Crystal & Space group & Functional & Result \\
\hline
CaCu₂GaSi & I4mm, no. 107 & DFT-LDA & density of electronic states g(E) within roughly 0.2 eV on either side of the Fermi level 0.407 states/eV per atom \\
CdOSrTe & P6₃mc, no. 186 & DFT (PBEsol) & wavenumber of the lowest-lying optical phonon at the Brillouin zone centre (negative if imaginary) 37.79 1/cm \\